formula  method  activation energy for terrace diffusion [eV]
Pd deposited on −2%-strained Pd(100) at 368 K and 0.001 ML/s  PBE  0.703